Calculated properties

Crystal  Space group  Case  Theory  Result
LiCaAs  P4/nmm  -  DFT (PBEsol)  lowest optical phonon at the zone centre (negative if imaginary) -138.4 cm⁻¹; mean electronic relative permittivity 7.170; long-wavelength refractive index (mean over directions) 2.678
Sr2SBr2  R-3m  -  HSE06+D3  lowest optical phonon at the zone centre (negative if imaginary) 55.36 cm⁻¹
NiCu4  I4/m  -2.4% biaxial strain in the (001) plane  PET-OMAD-S (machine-learned potential)  lowest optical phonon at the zone centre (negative if imaginary) 173.9 cm⁻¹
Li2BaGeO4  I-42m  -  rigid-ion Morse (force field)  lowest optical phonon at the zone centre (negative if imaginary) 130.4 cm⁻¹
LuScV2O8  I-4m2  -  HISS  lowest optical phonon at the zone centre (negative if imaginary) 111.8 cm⁻¹
GaAl2NP2  Imm2  -  vdW-DF2  lowest optical phonon at the zone centre (negative if imaginary) 107.0 cm⁻¹
Na2BrI  R-3m  -  DFT (PBEsol)  lowest optical phonon at the zone centre (negative if imaginary) 59.75 cm⁻¹
Nb4Si3GeSe4  I-42m  -  rVV10  lowest optical phonon at the zone centre (negative if imaginary) 85.29 cm⁻¹